At the r2SCAN+rVV10 level, an isolated slab with 6 metal-atom layers built from bulk ferroelectric Pca21 Hf<sub>0.5</sub>Zr<sub>0.5</sub>O<sub>2</sub> in the (100) orientation (polar axis c, Hf and Zr in alternate planes, 1×2 cell, bare, doped with 1 N for O and 1 F for O per 51 Å² cell, dopants in the second cation layer at the face with the lower vacuum level before doping) (remark: not checked against measurements; the doped film is only metastable) shows an E<sub>sol</sub>, N from HF and NH<sub>3</sub>, H<sub>2</sub>O given off of 1.884 eV per N and a change in the vacuum-level step ΔE<sub>vac</sub> due to doping (high-E<sub>vac</sub> minus low-E<sub>vac</sub> surface, labeled before doping) of 0.37 eV.